Computed values

Within RPBE on rescaled r²SCAN geometries, fluorine in an interstitial position in Au (Fm-3m) (under 1 bar of F2, if no compound forms) (remark: not checked against measurements) is found to have a log₁₀ ceq (dissolved F atoms per host atom, T = 100 °C) of -6.7, a log₁₀ ceq (dissolved F atoms per host atom, T = 400 °C) of -5.4 and a log₁₀ ceq (dissolved F atoms per host atom, T = 800 °C) of -4.7.
Within ωB97M-V/C-PCM//B3LYP-D4, the reaction Ti(OH)3-OTi(OH)3 + CH3COOH (aq, Ti-O cleavage, TiO2 cluster model) (3 further explicit waters, etchant at 1 mol/L, a path on which the metal first binds the new group) (remark: this method missed its lab check; the change with temperature is unreliable; rough, as its top isn't a saddle; B3LYP-D4 and ωB97M-V disagree, so the saddle may be misplaced; the metal has fewer neighbors than in many solids, so may react far more easily than its film; the metal may hold too few waters; ωB97M-V's barriers on metals are below measured ones; forms with a further bridge, which can be much lower, were left out) is found to have a log10 of the Eyring rate constant per bond (s⁻¹) at 80 °C and 1 M etchant of 2.6.
Within DFT (r2SCAN), Sc migration by the vacancy mechanism in Os (P63/mmc) (on Os's site, paired with a vacancy of Os) (remark: this method missed its lab check on differences between solutes) is found to have a Q with thermal equilibrium vacancies of 6.02 eV and a Q at fixed vacancy concentration of 2.75 eV.
Within harmonic transition-state theory on r²SCAN+rVV10//rev-vdW-DF2, the reaction SiCl2OCH(CH3)2* → CH3CH(CH3)O* + SiCl2* on Si/Ti-terminated C54-TiSi2(131) (axes a < b < c) (remark: the same calculation in rev-vdW-DF2 missed its lab check on barriers; the saddle has no imaginary mode on a rigid slab; the barrier may be too low, as DFT didn't follow the whole path) is found to have a log10(k1/s⁻¹), forward step, T = 200 °C of 6.0, a log10(k1/s⁻¹), forward step, T = 300 °C of 7.3, a log10(k1/s⁻¹), forward step, T = 400 °C of 8.1 and a 300 °C reverse rate constant per site at unit coverages, log10(k/s⁻¹) of 0.3.
Within HISS, defect complex of C_O and H near the interface of amorphous Al2O3 on amorphous InGaZn4O7 (1.9 Å into the amorphous InGaZn4O7 from interface 1) (remark: one site in one model; a metastable level in HSE06; the glass itself may hold the carrier; the passivant doesn't stay bonded at the defect; includes a wider rearrangement of the stack; its depth differs with its charge; the same calculation in HSE06 missed its lab check) is found to have a defect level (+3/+2) above EV of a-InGaZn4O7 of 2.83 eV.
Within hybrid DFT (HSE06), a carbon-on-magnesium substitution in ordered Mg0.75Cd0.25Te (P-43m) (an ordered alloy) is found to have a minimum C–Mg interatomic distance in charge state -3 of 2.05 Å and a C displacement from the ideal lattice site, charge state -3 of 2.74 Å.
Within transition-state theory on HSE06-D3(BJ)//r²SCAN+rVV10, the reaction O-H* + Si3H8 → O-SiH2(SiH3)* + SiH4 (first ligand exchange) on OH-functionalized amorphous SiO2 (4.1 groups/nm²) (1.45 nm² cell) (remark: r2SCAN+rVV10 missed its lab check on barriers; one patch of a glass that a learned potential made) is found to have a decadic logarithm of the rate of passage over the barrier (s⁻¹ per empty site) starting from gas at 1 Torr and 100 °C of -14.7, a decadic logarithm of the rate of passage over the barrier (s⁻¹ per empty site) starting from gas at 1 Torr and 200 °C of -11.7, a decadic logarithm of the rate of passage over the barrier (s⁻¹ per empty site) starting from gas at 1 Torr and 300 °C of -9.6, a decadic logarithm of the rate of passage over the barrier (s⁻¹ per empty site) starting from gas at 1 Torr and 400 °C of -8.2, a base-10 logarithm of the forward reaction rate constant (s⁻¹) from the adsorbed complex at 100 °C of -13.0 and a base-10 logarithm of the forward reaction rate constant (s⁻¹) from the adsorbed complex at 200 °C of -7.7.
perovskite-phase BaTiO3 with 1 zinc and 2 tantalum co-substituted for titanium in every 8 formula units (lowest arrangement found, stress-free, space group Cm, pseudocubic axes a ≤ b ≤ c) was studied in DFT-PBEsol (remark: not checked against measurements; the cell is polar, so this may be a frozen ferroelectric's response; includes local shifts around the defects), where its ionic polarisation using formal charges equals 15.2 μC/cm².
Within RPBE on rescaled r²SCAN geometries, an additional C atom in a-Ta4N5 (in one cell, at the most stable site, with nearby atoms Ta 2.09, Ta 2.16, Ta 2.16, Ta 2.19, Ta 2.19, Ta 2.23 Å away, without zero-point energy) (remark: not checked against measurements; a most stable site has a host atom moved to another place, and a lower one may have been missed; a learned potential made the glass) is found to have a lowest-energy-site solution energy per atom vs. diamond of -0.84 eV.
Within DFT (LDA), rutile TiO2 with 2 Sc for Ti and 1 O vacancy in 8 formula units (lowest arrangement found, (110) film clamped to the lattice of SnO2, space group Cm) (remark: not checked against measurements; for one orientation of the dopants; the film keeps a shear from its dopants' order) is found to have a strain applied to the film plane via the basal-plane lattice parameter (tension positive) of 2.80 % and an in-plane epitaxial strain applied through c (positive for tension) of 5.59 %.
Within r²SCAN with a full core hole, an O atom (neighbours Ga at 1.88 Å (which has 5 O), Zn at 1.95 Å (4 O), Zn at 2.00 Å (4 O), In at 2.42 Å (6 O)) in amorphous multicomponent oxide with In, Ga and Zn cations in a mole ratio of 1:4:1 (defect-free, quenched sample 3, 1 eV broadening, energy scale calibrated to ZnO's measured peak) (remark: such values missed their lab check; a learned potential made the glass) is found to have an oxygen K-edge XAS onset (0.25 Mb cross-section threshold) of 532.03 eV, an O K-edge XAS centroid (528–548 eV) of 538.85 eV, an O K-edge NEXAFS peak position (1st of 3) of 534.8 eV, an energy position of oxygen K-edge XANES peak 2 of 3 of 541.6 eV and an O K-edge photoabsorption peak location (no. 3 of 3) of 543.6 eV.
A nitrogen-on-oxygen substitution in MgO (Fm-3m) (net spin 2 μB at charge +1 and 1 μB at charge 0) was studied in DFT (r2SCAN) (remark: this method missed its lab check), where its (+1/0) charge transition level above the VBM equals 0.43 eV and its (+1/0) charge transition level below the CBM equals 5.26 eV.
Within r²SCAN+rVV10, a polar o-phase (Pca21) ZrO2 (011) film with 10 layers of metal ions and vacuum on both sides (polar axis c, bare) (remark: not checked against measurements) is found to have an energy of the uncleaved crystal above the bulk monoclinic phase (space group P21/c) of 34.8 meV per cation.
Within r²SCAN+rVV10, a shorted capacitor of polar (Pca21) ZrO2 (001) between Ti-ended TiN(111) electrodes (8 cation planes thick, rock-salt TiN strained to fit the film, abrupt single-domain model, polarization counted from cubic fluorite, with 1/2 F added for each outermost cation at its top interface, polarized toward the top interface) (remark: not checked against measurements) is found to have an electric field across the film thickness (negative when opposing the polarisation) of -0.2 MV/cm.
Within RPBE, germanium substituting for copper at the Σ5 (310)[001] symmetric tilt grain boundary in θ-CuAl2 (one solute atom per 0.91 nm²) (remark: not checked against measurements) is found to have an E_seg at the most stable segregation site, relative to a substitutional site in bulk CuAl2 (negative if bound) of -0.04 eV.
Within DFT (r2SCAN), S at the [1-210](20-21) STGB in hcp Ru (tilt axis [1-210], boundary plane (20-21)) (substituting on the most open Ru site, one solute atom per 0.72 nm²) (remark: this method missed its lab check) is found to have an E_seg vs. substitutional solute in bulk Ru (E_seg < 0: segregation favored) of -0.86 eV.
Within ωB97M-V/SMD//B3LYP-D4, the GeH3-SiH3 + H2SO5 reaction in water (Ge–Si bond oxidation, cluster model of SiGe) (3 further explicit waters, etchant at 1 mol/L, its parts already together, one-step oxidation) (remark: this method missed its lab check; the change with temperature is unreliable; ωB97M-V's barriers for Ge and SiGe are far above those from measured etch rates) is found to have an activation free energy at 80 °C (largest rise from the reactants or any earlier minimum) of 140.8 kJ/mol, a decadic logarithm of the Eyring–Polanyi rate per bond in s⁻¹ at 80 °C with the pre-formed etchant complex at 1 mol dm⁻³ of -8.0, an activation free energy at 130 °C (largest rise from the reactants or any earlier minimum) of 149.3 kJ/mol and a decadic logarithm of the Eyring–Polanyi rate per bond in s⁻¹ at 130 °C with the pre-formed etchant complex at 1 mol dm⁻³ of -6.4.
An ordered monolayer of the carboxylic acid C12H24O3 (R-COOH → RCOO* + ½ H2, R = 11-hydroxyundecyl) on bare Co(0001) surface (3.81 molecules per nm², 1 per cell) was studied in rev-vdW-DF2 (remark: not checked against measurements), where its per-molecule reaction energy ΔEr (from the uncoated surface and gaseous reactant, ΔEr < 0 favorable) equals -1.92 eV, its reaction energy per unit area relative to the uncoated surface and gas-phase molecules (negative = favorable) equals -7.3 eV/nm² and its work function Φ of the uncoated substrate equals 5.22 eV.
Within r²SCAN molecular dynamics, one impact of a neutral 50 eV Ar atom on bare Si0.5Ge0.5(100)-p(2×2) with asymmetric dimers (incident at 30° from the normal, on a line that passes 1.60 Å from Ge 1.5 Å below the top and 0.75 Å from Ge 2.9 Å below the top, slab at 0 K, depths below the host's highest atom, negative above it) (remark: one trajectory, not a mean) is found to have an E_kin of the slab at 0.8 fs of 0.00 eV, an E_kin of the slab at 5 fs of 0.00 eV, an E_kin of the slab at 9.2 fs of 0.00 eV, an E_kin of the slab at 13.4 fs of 0.00 eV, an E_kin of the slab at 17.7 fs of 0.03 eV and an E_kin of the slab at 22 fs of 0.21 eV.
Within LAK on r²SCAN geometries, an O atom (bonded to 2 In and 2 Ga; 3.52 Å from the defect) at interstitial H (charge -1; as a hydroxyl; nearest metals Ga at 2.6 Å, In at 2.7 Å, In at 2.8 Å, In at 3.0 Å and In at 3.4 Å) in amorphous multicomponent oxide with In, Ga and Zn cations in a mole ratio of 3:2:1 (remark: such values missed their lab check; a learned potential made the glass; it may ionize in a larger cell; metals trap two of the electrons, and in HSE06 such forms are almost never as stable as charge +1) is found to have a ¹⁷O NMR quadrupolar coupling parameter C_Q of -2.20 MHz.
An O atom (bonded to 4 In; 3.59 Å from the defect) at an O vacancy with one H 3.3 Å away (charge -1; as H on metal; the missing O was bonded to 3 In; the metals nearest to the vacant site are In at 1.4 Å, In at 1.9 Å, In at 2.3 Å, In at 3.1 Å and In at 3.8 Å) in amorphous In2O3 was studied in DFT (r2SCAN) (remark: not checked against measurements; a learned potential made the glass; metals trap two of the electrons, and in HSE06 such forms are almost never as stable as charge +1; without the cell's charged background, about 0.2 eV higher per unit of positive charge; with the core hole its sign may differ), where its O 1s BE shift (initial state only) vs. mean O BE of the defect-free film equals -0.16 eV and its initial-state oxygen 1s core-electron binding energy minus that of the same atom without the defect equals -0.08 eV.
The gallium vacancy paired with a magnesium-on-gallium substitution in hexagonal GaN (net spin 1 μB at charge +1 and 0 μB at charge 0) was studied in r²SCAN + one-dimensional multiphonon theory with HSE06 coupling (remark: the spin is unsure; from an extrapolated curve; such values missed their lab check badly, and real capture can be far faster), where its direct multiphonon hole capture cross-section at room temperature, charge state 0 equals 5.8e-15 cm².
Within DFT (r2SCAN), the recoil ejection of Si(NH2) from the surface of a-Si2N2O bearing 1.7 NH2, 3.4 OH and 3.4 NH per nm² (kick along the outward normal to the group Si(NH2) as a whole, which has 2 Si-O and 1 Si-N bonds to the surface and whose Si lies 2.33 Å below the highest atom, 1.18 nm² cell at 0 K) (remark: not checked against measurements; a learned potential made the glass) is found to have a ΔE for removal of neutral Si(NH2) to infinity (all atoms frozen) of 14.38 eV.
Within r²SCAN with semicore states, an O atom (bonded to 1 In and 3 Zn at 1.93 to 2.15 Å) in non-crystalline In-Zn oxide of metal composition In:Zn = 1:1 (defect-free, quenched sample 6) (remark: such values missed their lab check; a learned potential made the glass) is found to have a ¹⁷O NMR quadrupolar coupling parameter C_Q of 1.61 MHz.
Within PBE0-D3(BJ) on r²SCAN+rVV10 geometries, the reaction Zn-O + HCl → Zn-Cl + H-O of one molecule with one Zn-O bond in amorphous-phase InGaZnO4 (at one 1.92 Å bond picked for a low transition state, with the attacked Zn bonded to 4 O, and the leaving O to 2 Ga and 1 Zn at angles of 122° and 123° to the bond) (remark: the same calculation in r2SCAN+rVV10 missed its lab check on reaction energies; a learned potential made the glass; other bonds change too; the search is unsure in glasses with a metal; the molecule falls apart with no barrier; the attacked bond doesn't fully break; the energy may include a settling of the glass) is found to have a ΔrE relative to the infinitely separated molecule and glass, negative if exoergic of -0.52 eV.
An F atom (in F5W; bonded to W, and to Hf of the surface; F-W 2.13 Å, F-surface Hf 2.17 Å) of the adsorbed product of the step WF6 → WF5* + F* on clean (-111)-oriented monoclinic HfO2 surface (coverage 0.76 per nm²) was studied in PBEsol ΔSCF on r²SCAN+rVV10 geometries (remark: not checked against measurements; the product may have lower forms), where its F 1s binding energy minus that of F bonded to W in gaseous WF6 equals -2.99 eV.
Within rev-vdW-DF2 with HSE06 band edges, a silver-on-indium substitution in InSb-I (with the pure elements as reservoirs) (remark: an unsure finite-size correction; not checked against measurements) is found to have a defect formation energy at mid-gap of 1.54 eV and a preferred defect charge q with the electron chemical potential at mid-gap of -1 e.
Within DFT (r2SCAN), hydrogen in an interstitial position paired with an yttrium-on-titanium substitution in anatase TiO2 (charge 0, C1 but nearly Cs symmetry, atom: the defect's H, with 1 O as neighbours) is found to have a d(H···O) to the closest acceptor that O–H points towards of 2.07 Å, a R(O···O) to the nearest acceptor faced by the O–H group of 2.58 Å and a ∠O–H···O (nearest acceptor faced by O–H) of 111 °.
A substitutional silicon dopant paired with a substitutional beryllium dopant in cubic diamond (C) (charge -1, spin 1/2, about C3v symmetry, nucleus: C with 4 C at 1.53 to 1.55 Å, 4.95 Å from the atom with the most spin, mean of 3 alike) was studied in r²SCAN on HSE06 geometries, where its Voronoi spin population of the atom equals 0.017 electrons.
Within hybrid DFT (HSE06), B on Si's site next to S on Si's site in diamond cubic Si (Fd-3m) (in its lowest form at each charge) is found to have a lowest of the three principal elastic dipole components, charge +1, Fermi level pinned to the VBM (positive = lattice dilation) of -10.8 eV, an elastic dipole tensor, middle principal component, q = +1, EF at VBM, positive if the defect expands the lattice of -10.8 eV and a highest elastic dipole principal value for the defect with charge +1, Fermi level at the top of the valence band (expansion positive) of 0.3 eV.
Within rev-vdW-DF2, the reaction Si2H6* → 2 SiH3* on Ni/Si-terminated NiSi(111) precovered with 1.3 iPr-amd per nm² (1.54 nm² cell, iPr-amd: N,N'-diisopropylacetamidinate) (remark: this method missed its lab check on clean surfaces' barriers; an adsorbed state may be short-lived) is found to have a transition-state energy relative to the adsorbed reactant of 0.56 eV.
The 13 O atoms (those within 4 Å of the defect) at an O vacancy holding one H (charge +1; as H on metal; the missing O was bonded to 1 In, 1 Ga and 1 Zn; nearest metals Ga at 1.8 Å, Zn at 2.3 Å, In at 2.6 Å, Ga at 3.2 Å and Zn at 3.3 Å) in amorphous multicomponent oxide with In, Ga and Zn cations in a mole ratio of 1:2:1 was studied in DFT (r2SCAN) (remark: not checked against measurements; a learned potential made the glass; without the cell's charged background, about 0.2 eV higher per unit of positive charge), where its mean initial-state chemical shift in O 1s binding energy with respect to the same sites in the defect-free host equals 0.07 eV.